DFT results

We ran r2SCAN+U shifted to the HSE06 gap on LiCoCO₇P (P2₁) and found that its refractive index at 589 nm in a direction 20° from the a axis is 2.00, its nb(589 nm) is 2.29 and its refractive index at 17° from [001] at a wavelength of 589 nm is 2.36.
When Cs2SiTe4 (C2/m) is calculated with r2SCAN+rVV10 shifted to the HSE06 gap, the refractive index at 13° from [001] at a wavelength of 589 nm is 2.43, the nb(589 nm) is 2.52 and the refractive index at 589 nm in a direction 19° from the a axis is 3.17.
We ran r2SCAN shifted to the HSE06 gap on NaAlSe₂O₈ (C2/m) and found that its refractive index at 589 nm for light polarized along a is 1.69, its nb(589 nm) is 1.69 and its refractive index nc at 589 nm is 1.73.
When K2PuI4Cl2 (C2/m) is calculated with r2SCAN+rVV10 shifted to the HSE06 gap, the refractive index at 589 nm in a direction 55° from the a axis is 2.00, the refractive index at 16° from [001] at a wavelength of 589 nm is 2.31 and the nb(589 nm) is 2.48.
When Bi6WO12 (R-3) is calculated with r2SCAN shifted to the HSE06 gap, the ordinary refractive index at 589 nm is 2.54 and the refractive index nc at 589 nm is 2.50.
We ran r2SCAN+rVV10 shifted to the HSE06 gap on C₁₄H₁₁BrO₂S (P2₁) and found that its refractive index at 589 nm in a direction 6° from the a axis is 1.73, its nb(589 nm) is 1.99 and its 589 nm index of refraction with vibration direction nearly normal to (001) is 2.70.
We ran r2SCAN shifted to the HSE06 gap on LiBi3O4I2 (Amm2) and found that its refractive index at 589 nm for light polarized along a is 2.61, its nb(589 nm) is 2.63 and its refractive index nc at 589 nm is 2.47.
We ran r2SCAN+U shifted to the HSE06 gap on NaU(SO4)2·H2O (P3221) and found that its ordinary refractive index at 589 nm is 1.66 and its refractive index nc at 589 nm is 1.68.